DFT results

Calculations on Zr substituting for Ca in CaMgNiGe2 (I-4m2) (1 in 5) with r2SCAN+SOC yield a density of states within about 0.4 eV of the Fermi level of 0.326 states/eV per atom.
Calculations on Mg3PdAu5Zn3 (Imm2) with HSE yield a density of states within about 0.4 eV of the Fermi level of 0.230 states/eV per atom.